DFT results

With r2SCAN, we obtain for O interstitial near the m-HfO2(001)/a-SiO2 interface (2.3 Å into the monoclinic HfO2 from interface 2, bonded to 3 Hf at charge 0, bonded to 3 Hf at charge -2) (remark: one site in one model; a metastable level in HSE06; the defect moves or rebonds away from this site; its depth differs with its charge; the same calculation in HSE06 missed its lab check) a transition level above valence band of monoclinic HfO2 (-1/-2) of 1.29 eV.